Calculations on AgRhZn2 (P4/mmm) with r2SCAN meta-GGA yield an Im ε_inter at ħω = 0.5 eV of 15, an Im ε_inter at ħω = 0.75 eV of 12, an Im ε_inter at ħω = 1 eV of 13, an Im ε_inter at ħω = 1.25 eV of 17, an Im ε_inter at ħω = 1.5 eV of 17 and an Im ε_inter at ħω = 2 eV of 17.